Simulation summary

According to r²SCAN ΔSCF, the hafnium-vacancy pair (Hf_Al–V_O) in α-Al₂O₃ (No. 167) (charge +1, atom: Al with 5 O at 1.84 to 1.99 Å, 1.9 Å from the defect) (remark: such values missed their lab check, which had only other elements) has an Al 2p core-level binding energy shift from the defect-free crystal of -0.28 eV, an initial-state term of ΔE_B(Al 2p) (defective minus perfect crystal) of 0.28 eV and a final-state term of the Al 2p CLS (referenced to the defect-free bulk) of -0.56 eV.

At the HSE06 ΔSCF on r²SCAN geometries level, Be on Al's site next to a vacancy of As in zinc-blende AlAs (F-43m) (charge 0, atom: Al with 3 As at 2.46 to 2.50 Å, 2.2 Å from the defect) (remark: such values missed their lab check, which had only other elements; one k-point can split like atoms by about 0.3 eV) shows an Al 2p core-level binding energy shift from the defect-free crystal of 0.20 eV.

According to r²SCAN ΔSCF on HSE06 geometries, an Al atom (bonded to 6 O at 1.91 to 2.14 Å; 3.5 Å from the defect's centre; 4.6 Å into the amorphous Al2O3 from the other interface) at interstitial H (charge +1; 4.5 Å into the amorphous Al2O3 from the interface) in a stack of β-Ga₂O₃(-201) capped with amorphous Al₂O₃ (remark: atoms' shifts narrowly missed their lab check; one small model of the interface; the glass has partly ordered; includes a wider rearrangement of the stack; the frozen core made Al's shifts 12% off in test molecules) has an Al 2p binding energy shift relative to the average inside the defect-free amorphous Al₂O₃ of 0.51 eV.

According to PBEsol ΔSCF on r²SCAN geometries, the aluminum-germanium pair (Al_La–Ge_La) in hexagonal La₂O₃ (charge -1, atom: Al with 4 O at 1.77 to 1.83 Å, part of the defect) (remark: such values missed their lab check, which had only other elements) has an Al 2p core-level shift with respect to Al_La in the 0 charge state of -0.18 eV.

At the HSE06 ΔSCF level, an Al atom (bonded to 3 N at 1.87 to 1.88 Å and 1 S at 2.25 Å; bonded to the added S; 1.7 Å into the Al0.25Ga0.75N from the interface at the N face (000-1) of Al0.25Ga0.75N) at an N dangling bond (backed by three Al) with S in place of the N (charge 0; 0.7 Å into the Al0.25Ga0.75N from the interface at the N face (000-1) of Al0.25Ga0.75N) in a stack of (0001) Al₀.₂₅Ga₀.₇₅N capped with Al₂O₃ (remark: atoms' shifts narrowly missed their lab check; one small model of the interface; the glass has partly ordered; the frozen core made Al's shifts 12% off in test molecules) shows a ΔBE (Al 2p, same atom, with defect minus without) of -0.02 eV.

According to HSE06 ΔSCF on r²SCAN geometries, Ge on Al's site next to a vacancy of N in wurtzite AlN (P63mc) (charge -2, atom: Al with 3 N at 1.88 to 1.91 Å and 1 Ge at 2.36 Å, 2.4 Å from the defect) (remark: such values missed their lab check, which had only other elements) has an Al 2p core-level binding energy shift from the defect-free crystal of -1.57 eV.

At the PBEsol ΔSCF on r²SCAN geometries level, the aluminum-oxygen pair (Al_Si–O_N) in sinoite (Si₂N₂O) (charge 0, atom: Al with 2 O at 1.69 to 1.88 Å and 2 N at 1.80 to 1.81 Å, part of the defect) (remark: such values missed their lab check, which had only other elements) shows an Al 2p core-level shift with respect to Al_Si in the -1 charge state of 1.51 eV.

At the r²SCAN ΔSCF level, the aluminum-vacancy pair (Al_Y–V_Y) in cubic Y₂O₃ (No. 206) (charge -3, on the Y site with 6 O at 2.28 Å and the Y site with 6 O at 2.25 to 2.33 Å, atom: Al with 4 O at 1.77 to 1.87 Å, part of the defect) (remark: such values missed their lab check, which had only other elements) shows an Al 2p core-level shift with respect to Al_Y in the 0 charge state of -1.14 eV, an Al 2p BE shift due to initial-state effects, relative to the Al-on-Y defect at q = 0 of -1.17 eV and an Al 2p XPS shift due to final-state effects (referenced to aluminum substituting for yttrium in the 0 charge state) of 0.03 eV.

According to PBEsol ΔSCF on HSE06 geometries, an Al atom (bonded to 4 O at 1.81 to 2.06 Å; 1.7 Å from the defect's centre; at the interface) at an O vacancy (charge -2; 0.5 Å into the amorphous HfO2 from the interface) in a stack of a-HfO₂/a-Al₂O₃ stack (remark: atoms' shifts narrowly missed their lab check; one small model of the interface; includes a wider rearrangement of the stack; the frozen core made Al's shifts 12% off in test molecules) has an Al 2p binding energy shift relative to the average inside the defect-free amorphous Al₂O₃ of -0.66 eV, an initial-state contribution to the Al 2p core-level shift relative to the mean line position inside defect-free amorphous Al₂O₃ of 0.31 eV and an Al 2p binding energy shift arising from final-state effects, relative to the average line inside the amorphous Al₂O₃ in the absence of the defect of -0.97 eV.

According to r²SCAN ΔSCF on HSE06 geometries, an Al atom (bonded to 4 O at 1.70 to 1.89 Å; 2.9 Å from the defect's centre; 3.2 Å into the amorphous Al2O3 from the interface) at an O vacancy with added 2 H (charge +2; 0.4 Å into the amorphous Al2O3 from the interface) in a stack of a-Al₂O₃/a-SiO₂ stack (remark: atoms' shifts narrowly missed their lab check; one small model of the interface; includes a wider rearrangement of the stack; the frozen core made Al's shifts 12% off in test molecules) has an Al 2p binding energy shift relative to the average inside the defect-free amorphous Al₂O₃ of 1.47 eV.

At the PBEsol ΔSCF on HSE06 geometries level, an Al atom (bonded to 4 O at 1.73 to 1.80 Å; 3.3 Å from the defect's centre; 2.2 Å into the amorphous Al2O3 from the interface) at an O vacancy (charge 0; 1.2 Å into the amorphous Al2O3 from the interface) in a stack of amorphous Al2O3 on amorphous InGa3Zn2O8 (remark: atoms' shifts narrowly missed their lab check; one small model of the interface; includes a wider rearrangement of the stack; atoms move off their sites; the frozen core made Al's shifts 12% off in test molecules) shows a ΔBE (Al 2p, same atom, with defect minus without) of 0.46 eV, an initial-state part of the defect-induced Al 2p BE shift (same atom, with vs. without the defect) of 0.53 eV and a final-state contribution to the Al 2p core-level shift relative to the same atom without the defect of -0.07 eV.

According to r²SCAN ΔSCF on HSE06 geometries, an Al atom (bonded to 5 O at 1.79 to 1.98 Å; 3.4 Å from the defect's centre; 2.9 Å into the amorphous Al2O3 from the interface) at a Ge dangling bond (backed by three Ge) (charge +1; 0.3 Å into the Ge from the interface) in a stack of Al₂O₃/Ge(001) interface (remark: atoms' shifts narrowly missed their lab check; one small model of the interface; includes a wider rearrangement of the stack; the frozen core made Al's shifts 12% off in test molecules) has a ΔBE (Al 2p, same atom, with defect minus without) of 1.07 eV.

At the r²SCAN ΔSCF level, an Al atom (bonded to 1 F at 1.95 Å and 8 Ti at 2.72 to 3.19 Å; bonded to the added F; in the electrode's outer plane) at F on O's site (1.8 Å into the amorphous HfO2 from the electrode's outer plane) in a stack of Ti₃AlC(001)/amorphous HfO₂/Ti₃AlC(001) (remark: atoms' shifts narrowly missed their lab check; one small model of the interface; the stack's own moments are left out; the frozen core made Al's shifts 12% off in test molecules) shows an Al 2p core-level shift (CLS) referenced to the mean binding energy within the electrode in the absence of the defect of 0.81 eV.

According to r²SCAN ΔSCF, the vacancy-vacancy pair (V_O–V_O) in rhombohedral LaAlO₃ (charge 0, atom: Al with 4 O at 1.90 to 1.91 Å, 1.9 Å from the defect) (remark: such values missed their lab check, which had only other elements) has an Al 2p core-level binding energy shift from the defect-free crystal of -1.07 eV, an initial-state term of ΔE_B(Al 2p) (defective minus perfect crystal) of -0.23 eV and a final-state term of the Al 2p CLS (referenced to the defect-free bulk) of -0.84 eV.